Calculated properties

We ran r2SCAN+rVV10 on the etch step (*O)2SiF2 + H2O(g) → (*O)SiF2(OH) + *OH (H2O breaking the Si-O back bond; once the site has reacted with 1 HF) on amorphous SiO2 with a surface OH concentration of 4.1 × 10¹⁴ cm⁻² (initial bond lengths at one Si site: Si–F 1.57 and 1.58 Å, Si–O 1.59 and 1.61 Å, cell area 1.45 nm²) (remark: this method missed its lab check on barriers; one patch of a glass that a learned potential made; one site of one small amorphous model; the surface is metastable, as it has a lower form) and found that its reaction barrier with respect to the adsorbed reactant is 1.23 eV, its transition-state energy relative to the separated reactants is 0.51 eV and its E_b,rev is 0.71 eV. When an In atom (bonded to 5 O and 1 H; to 6 O without the defect; 2.19 Å from the defect) at an O vacancy holding one H (charge +1; as H on metal; the missing O was bonded to 4 In; nearest metals In at 2.0 Å, In at 2.3 Å, In at 2.5 Å, In at 2.7 Å and In at 3.6 Å) in amorphous In-Ga-Zn oxide (In:Ga:Zn = 2:1:1) is calculated with r2SCAN meta-GGA (remark: such values missed their lab check, which had only other elements; a learned potential made the glass), the C_Q(¹¹⁵In) is 282 MHz and the quadrupolar asymmetry parameter η_Q is 0.71. When IrF6* on Al-precovered Ir(111), 11.6 Al nm⁻² (supercell area of 1.03 nm²) is calculated with rev-vdW-DF2 (remark: the surface itself rearranges; an adsorbed state may be short-lived; it may split as it lands; the search may have missed a lower arrangement of the layer), the net atoms-in-molecules (AIM) charge of the adsorbate is -2.70 e, the work function change upon adsorption, ΔΦ is 1.61 eV and the upper end of the adsorbate's harmonic vibrational spectrum is 621 1/cm. We ran r2SCAN + a Boltzmann size-effect model on YPd2Si2 (space group I4/mmm, No. 139) (single-crystalline, (001) top surface, I ∥ [100], specularity parameter p = 0 at all surfaces) (remark: not checked against measurements; its bulk resistivity comes from a calculation that missed its lab check) and found that its thin-film resistivity at 295 K and 5 nm thickness is 36.6 μΩ cm, its thin-film resistivity at 295 K and 10 nm thickness is 29.4 μΩ cm and its thin-film resistivity at 295 K and 20 nm thickness is 25.1 μΩ cm. When HCl on clean Ti(0001) (coverage 0.84 per nm², reacted: split into Cl (on Ti) and H (on Ti), 1 Cl-H bond opened) is calculated with r2SCAN+rVV10 (remark: the slab's magnetism is unchecked; the slab's magnetism is probably much exaggerated; some Bader basins are ill defined), the net atomic (Bader) charge on the original adsorbate atoms is -1.52 e. We ran r2SCAN molecular dynamics on the recoil ejection of GeH2 from the surface of Si0.5Ge0.5(100)-(2×1):H surface (initially one H per dimer atom) with HCl added at a coverage of 3.3 nm⁻² (COM kick to GeH2 along the outward normal, E_recoil = 5.147 eV, 2 Ge-Ge bonds to slab, group's Ge at depth 3.37 Å from topmost atom, A_cell = 1.22 nm², T = 0 K, one run) and found that its PE gain (t = 249.87 fs) is 3.60 eV, its PE gain (t = 304.87 fs) is 3.74 eV, its PE gain (t = 355.47 fs) is 3.79 eV and its PE gain (t = 406.07 fs) is 3.58 eV. We ran transition-state theory on optB88-vdW//r2SCAN+rVV10 on the reaction [C4H10O3P]H* + HfCp(NMe2)3 → [C4H10O3P]Hf(C5H5)(NMe2)2* + HNMe2 (HfCp(NMe2)3 = (cyclopentadienyl)tris(dimethylamido)hafnium) at a full inhibitor layer of butylphosphonic acid (bound by BuPO3H2 → PC4H10O3* + ½ H2; 5.4 per nm²), less one molecule per cell, on clean tungsten (110) surface (1.48 nm² supercell, gas pressure 10 Pa) (remark: not checked against measurements; a higher saddle may lie on the way; a product has no bond to the surface, and might desorb; an unconfirmed saddle; the reference layer relaxed to a lower form; the separated products may be too high; with estimated vibrations) and found that its log10(r_net / s⁻¹) per site at 150 °C, competing reactions neglected is -13.1, its log10(r_net / s⁻¹) per site at 250 °C, competing reactions neglected is -12.0 and its log10(r_net / s⁻¹) per site at 350 °C, competing reactions neglected is -11.2. We ran HSE06 (partly with r2SCAN force constants) + T-matrix and Boltzmann transport on a scandium substitutional on tin in rutile stannic oxide (space group P42/mnm, No. 136) (direction-averaged, defect charge -1, carrier-phonon scattering not included) (remark: the same calculation in r2SCAN missed its lab check on dopants that give free carriers; the defect's scattering is probably a little low) and found that its lattice thermal conductivity (LTC) with 1 × 10^17 defects/cm^3 at T = 300 K is 47.7 W/(m·K), its phonon thermal conductivity at 300 K and a defect density of 1 × 10¹⁸ cm⁻³ is 47.7 W/(m·K), its κ_ph (T = 300 K, n_def = 1 × 10¹⁹ cm⁻³) is 47.1 W/(m·K), its lattice thermal conductivity at 300 K for a defect concentration of 1 × 10²⁰ cm⁻³ is 42.5 W/(m·K) and its phononic thermal conductivity at 300 K with 1 × 10²¹ defects per cubic centimetre is 26.7 W/(m·K). When the Σ11 (441)/(-2-25)[1-10] asymmetric tilt grain boundary in diamond-cubic Si is calculated with r2SCAN meta-GGA (remark: from thin grains and few k-points, so it can be tenths of an eV off), the highest filled level measured from the bulk valence band maximum is -0.04 eV and the lowest unoccupied level measured from the bulk CBM is -0.08 eV. We ran RPBE on titanium silicocarbide (Ti3SiC2) (space group P63/mmc, No. 194) and found that its lattice constant a is 3.0913 Å and its c-axis length is 17.8422 Å. In the lab, it shows a = 3.067, c = 17.671 Å (312 MAX phase). We ran r2SCAN meta-GGA on 1/2[1-10](111) slip in boron monoarsenide (BAs) (space group F-43m, No. 216) (shuffle set, ε_xx = ε_yy = −2% with x and y in the slip plane) (remark: not checked against measurements) and found that its unstable stacking-fault energy, also relaxed sideways is 2956 mJ/m² and its u_max/u_slip on the γ-line, relaxed both normal to the plane and sideways is 0.5. When the NbSi2 film grown by thermal ALD from sequential NbBr5 and SiH3CH3 exposures, in that order, on Si-terminated NbSi2(10-12) (doses: 10 Pa for 2 s then 100 Pa for 10 s, with 5 s purges) is calculated with a mean-field microkinetic model on r2SCAN+rVV10//rev-vdW-DF2 (worse than guessing on published processes) (remark: this model missed its lab check; some by-products' volatility is assumed; saturation is unsure, as dense layers rebuild the surface; etching; that may be false, as this functional puts deposition too far uphill), the net Nb growth per cycle at 200 °C is -2.1 atoms/nm² and the net Si growth per cycle at 200 °C is -4.2 atoms/nm². We ran RPBE on Re segregated to the coincidence interface between Mo(110) and Ru(0001) (1.05 nm² of interface per solute atom, supercell with 15:16 surface cells, rotation angle 24.7°, in-plane strains in Ru of 3% and 0.9%) (remark: not checked against measurements; an idealized interface, with no sites tried inside the Ru) and found that its solute binding energy at the most stable site relative to a substitutional site in bulk Mo, negative if bound is -0.12 eV. When CHCHCHCC adsorbed on Ni-terminated δ-Ni2Si(100) (axes b < a < c) is calculated with rev-vdW-DF2, the net atoms-in-molecules (AIM) charge of the adsorbate is -1.89 e, the adsorption-induced work function shift Δφ for a surface area of 1.05 nm² per adsorbate is -0.43 eV and the upper end of the adsorbate's harmonic vibrational spectrum is 3084 1/cm. When gaseous SnH3(OSiMe3) (name: trihydrido(trimethylsiloxo)tin) is calculated with binary-encounter-Bethe (BEB) theory on Hartree-Fock orbitals with an ωB97M-V threshold (remark: not checked against measurements), the Maxwellian-averaged ionization rate coefficient at an electron temperature of 2 eV is 3e-16 m³/s, the Maxwellian-averaged ionization rate coefficient at an electron temperature of 3 eV is 2.9e-15 m³/s, the Maxwellian-averaged ionization rate coefficient at an electron temperature of 5 eV is 2.1e-14 m³/s and the Maxwellian-averaged ionization rate coefficient at an electron temperature of 10 eV is 1.2e-13 m³/s. We ran HSE06 hybrid DFT on Nb_W in freestanding 1L WS2 (2H phase, biaxial strain ε = +4%) (remark: a lower bound, as the guest's own compounds aren't counted; not checked against measurements) and found that its formation energy of the neutral defect, W-rich, relative to body-centred cubic Nb is -1.22 eV and its formation energy of the neutral defect, S-rich, relative to body-centred cubic Nb is -3.80 eV. We ran B2GP-PLYP-D3(BJ)//ωB97X-D3(BJ) on the gas-phase dissociative electron attachment e⁻ + GeH3(SiH3) → GeH2(SiH3) + H⁻ (remark: not checked against measurements) and found that its thermochemical threshold E_th(0 K) is 2.89 eV. When CHCHCHCHC/Ru(10-11) is calculated with optB88-vdW//rev-vdW-DF2 (remark: the same calculation in rev-vdW-DF2 missed its lab check), the ΔE_f [CH4(g)/H2(g) reference] is 3.45 eV. We ran B3LYP-D4/C-PCM with no outer waters on aqueous-phase [Sb(NO3)(OH)2(H2O)2] (distorted square pyramidal, singlet, ligand bound by 1 O; ligand, in any protonation state: nitrate) and found that its Sb-O(ligand) coordination bond length is 2.387 Å, its shortest antimony–hydroxide bond length is 1.997 Å, its longest Sb–OH bond is 2.016 Å, its distance from Sb to the nearest coordinated water oxygen is 2.394 Å and its max. antimony–water bond length r(Sb–O_w) is 2.858 Å. We ran DD-r2SCAN on an oxygen monovacancy complexed with a hydrogen interstitial in indium gallium zinc oxide (InGaZnO4) (space group P2/m, No. 10) (cations ordered, O site, first shell of 1 Ga + 3 In with mean distance 2.15 Å, m_tot = 0 μB at q = +3 and 1 μB at q = +2, metastable (not lowest-energy) state at q = +2) (remark: one charge is never the lowest (negative U); the pair isn't bound at some charges; an unsure charge correction; such values missed their lab check) and found that its relaxation energy in charge state +3, from the equilibrium geometry of charge state +2 is 1.03 eV, its Huang–Rhys factor S for relaxation in charge state +3 from the geometry of charge state +2 is 40, its ħω_eff, charge state q = +3, along the +3/+2 configuration coordinate is 21 meV, its ħω_eff, charge state q = +2, along the +3/+2 configuration coordinate is 20 meV and its emission FWHM at 0 K for hole capture in charge state +2 is 0.45 eV. We ran transition-state theory on optB88-vdW//r2SCAN+rVV10 (no better than guessing on published processes) on the initial uptake of HfCl4 with no inhibitor on Ir(111) (clean) vs. a-SiO2 (4.1 OH nm⁻²) (precursor pressure of 10 Pa) (remark: r2SCAN+rVV10 missed its lab check on sticking probabilities; first steps on ideal surfaces, not a film's selectivity; one patch of a glass that a learned potential made; the slab has a lower form; this approach missed its lab check on selectivity; uptake on Ir(111) may be too high) and found that its log10 of the uptake selectivity for Ir(111) over SiO2 (ratio of rates) at 150 °C is 0.0. When the SiH2OC(CH3)(CHC(CH3)(O)) surface species on Mo(321) is calculated with rev-vdW-DF2, the minimum bond length from adsorbed-species carbon to surface molybdenum is 2.18 Å, the minimum bond length from adsorbed-species oxygen to surface molybdenum is 2.06 Å, the minimum bond length from adsorbed-species hydrogen to surface molybdenum is 1.87 Å, the minimum bond length from adsorbed-species silicon to surface molybdenum is 2.51 Å, the max. C-C bond length (adsorbate) is 1.53 Å and the longest carbon-oxygen bond length in the adsorbate is 1.42 Å. When tetraisopropoxohafnium adsorbed on β-Si3N4(0001) with mixed OH/NH termination (6.0 and 6.0 groups per nm², respectively) (surface cell area 1.50 nm²) is calculated with r2SCAN+rVV10 (remark: the slab has a lower form), the shortest adsorbate–surface Hf–O distance (Hf of the adsorbate, O of the surface) is 2.34 Å, the shortest adsorbate–surface O–H distance (O of the adsorbate, H of the surface) is 1.77 Å, the maximum adsorption-induced Hf–O bond stretching in the molecule is 6 % and the adsorbate net charge from Bader analysis is 0.04 e. When the gas-phase reaction Zr(NEtMe)4 → Zr(NEtMe)3 + NEtMe is calculated with ωB97M(2)//PBE0-D3(BJ) (remark: not checked against measurements), the bond dissociation enthalpy at 298 K is 375.2 kJ/mol. When the reaction O-H* + HfCl4 → O-HfCl3* + HCl at a full inhibitor layer of benzenethiol (bound by PhSH + OH* → C6H5S* + H2O; 4.2 per nm²) on amorphous HfO2 with 6.7 OH per nm² (1.19 nm² cell) is calculated with r2SCAN+rVV10 (remark: not checked against measurements; one patch of a glass that a learned potential made; other bonds change too), the net reaction energy with reactants and products at infinite separation is 0.53 eV. We ran binary-encounter-Bethe (BEB) theory on Hartree-Fock orbitals with an ωB97M-V threshold on gaseous MoCl4(NMe2) (name: tetrachloro(dimethylamido)molybdenum) (remark: not checked against measurements; Hartree-Fock's electronic state may differ from DFT's) and found that its electron-impact TICS at 10 eV is 0.221 Å², its electron-impact TICS at 12 eV is 0.764 Å², its electron-impact TICS at 15 eV is 3.21 Å², its electron-impact TICS at 20 eV is 8.53 Å², its electron-impact TICS at 30 eV is 16.0 Å² and its electron-impact TICS at 50 eV is 22.3 Å². We ran r2SCAN-D4//ωB97X-D3(BJ) on the gas-phase ion-pair formation e⁻ + Si(CH2Ph)(OMe)3 → Si(OMe)3⁺ + CH2Ph⁻ + e⁻ (remark: not checked against measurements) and found that its thermochemical threshold E_th(0 K) is 8.68 eV. We ran ωB97M-V//ωB97X-D3(BJ) on gaseous NbCl2 (name: niobium dichloride) (remark: a ground state's spin is unsure) and found that its anion energy change on optimisation from the neutral molecule's geometry is -0.07 eV. When Cu at the coincidence interface of Mo(110) with bcc Ta(110) (substituting on the most open Mo site, one solute atom per 0.63 nm², matched at 9:8 surface cells, rotated by 19.5°, Ta strained by 1.1% and 1.1%) is calculated with r2SCAN meta-GGA (remark: not checked against measurements; an idealized interface, with no sites tried inside the Ta; an atom of the conductor has entered the other material), the impurity segregation energy with respect to the substitutional position in bulk Mo (negative = attractive) is -0.80 eV. When the gas-phase ligand exchange Rh(acac)3 + AlH3 → RhH(acac)2 + AlH2(acac) (acac: acetylacetonate) is calculated with transition-state theory with Eckart tunneling on PBE0-D3(BJ)//ωB97X-D3(BJ) (remark: not checked against measurements), the log10 of the high-pressure-limit rate constant (cm³ molecule⁻¹ s⁻¹) at 100 °C is -18.5, the log10 of the high-pressure-limit rate constant (cm³ molecule⁻¹ s⁻¹) at 200 °C is -17.3, the log10 of the high-pressure-limit rate constant (cm³ molecule⁻¹ s⁻¹) at 300 °C is -16.5 and the log10 of the high-pressure-limit rate constant (cm³ molecule⁻¹ s⁻¹) at 400 °C is -15.9. When a boron substitutional on carbon complexed with a fluorine interstitial in 4H-carborundum (4H polytype, charge +1, spin 1/2, on the quasi-cubic site of C, about Cs symmetry, nucleus: F with 1 B at 1.43 Å and 1 Si at 1.68 Å, part of the defect, 1.43 Å from the atom with the most spin) is calculated with PBEsol on HSE06 geometries, the spin density integrated over the atom's Voronoi cell is 0.042 electrons. We ran r2SCAN-D4/SMD//B3LYP-D4 on the aqueous cleavage of the Si-N bond of Si(NH2)2(OH)-NHSiH3 (a cluster model of silicon nitride) by H2O2 (keeping its O-O bond) (3 additional explicit water molecules, 1 M etchant, associative mechanism) (remark: this method missed its lab check; in ωB97M-V/SMD it lies below a neighboring minimum, so is no barrier from that side) and found that its TS2 free energy referenced to the free reactants (H-transfer step, T = 25 °C) is 2.5 kJ/mol.